Calculated properties

Formula & Symmetry & Theory & Result \\
\hline
NaCHN$_4$·H$_2$O & Pmma, #51 & r²SCAN+rVV10 & computed monolayer band gap 5.53 eV \\
CdSn$_2$O$_2$BrCl & Cm, #8 & DFT-HSE06 & computed monolayer band gap 3.45 eV \\
PbMg3Br8 & R-3m & DFT-HSE06 & computed monolayer band gap 4.29 eV \\
CuAlTe$_2$ & Pm, #6 & DFT-HSE06 & computed monolayer band gap 1.99 eV \\
CsBi$_2$CuBr$_8$ & P-1, #2 & DFT-HSE06 & computed monolayer band gap 2.99 eV \\
NbS2 & P-6m2 & r²SCAN+rVV10 & computed monolayer band gap 0.00 eV \\
PbSe & Cmcm, #63 & DFT-HSE06 & computed monolayer band gap 1.85 eV \\
MgGe$_2$Br$_6$ & C2/m, #12 & DFT-HSE06 & computed monolayer band gap 3.41 eV \\
InI$_2$Br & P1, #1 & r²SCAN+rVV10 & computed monolayer band gap 2.23 eV; computed lowest single-layer direct bandgap 2.42 eV; computed E$_g$ (monolayer, with SOC) 1.95 eV \\
Sn$_3$S$_4$ & C2/m, #12 & DFT-HSE06 & computed monolayer band gap 1.58 eV \\
PbTiO3 & C2/m & DFT-HSE06 & computed monolayer band gap 4.00 eV \\
AuRhCl$_4$ & C2/c, #15 & DFT-HSE06 & computed monolayer band gap 3.33 eV \\
MgPu$_2$Br$_6$ & C2/m, #12 & DFT-HSE06 & computed monolayer band gap 1.24 eV \\
PaS$_2$I & Pmmn, #59 & r²SCAN+rVV10 & computed monolayer band gap 1.32 eV; computed lowest single-layer direct bandgap 1.37 eV; computed E$_g$ (monolayer, with SOC) 1.05 eV \\
NpS$_2$I$_2$ & C2/m, #12 & DFT-HSE06 & computed monolayer band gap 2.16 eV \\
Pt$_2$TiS$_6$ & C2/m, #12 & DFT-HSE06 & computed monolayer band gap 1.60 eV \\